[DFT (PBE)] PbSi3C2Ge2 (space group No. 6): mean shortest distance from Pb to any other atom = 2.413 Å